Calculated properties

With DFT-HSE06, we obtain for Ca on Al's site next to La on Al's site in α-Al2O3 in R-3c (charge 0, spin 1/2, about C1 symmetry, nucleus: Al with 6 O at 1.80 to 1.99 Å, 1.96 Å from the atom with the most spin) (remark: the isotropic part lacks core polarization) a smallest-magnitude principal value of the ²⁷Al hyperfine tensor of -14.4 MHz, an intermediate-magnitude principal value of the ²⁷Al hyperfine tensor of -15.6 MHz and a principal ²⁷Al hyperfine coupling of largest magnitude of -16.5 MHz.